DFT results

When a •Si≡C3 center with H added close to the interface of SiO₂ with (1-100)-oriented 4H-SiC (distance 0.3 Å from interface 1 into 4H-SiC) is calculated with HSE06 (remark: one site in one model; shallow levels aren't counted; a lower structure may be missing), the lowest-energy charge state throughout the 4H-SiC gap is 0.00 e.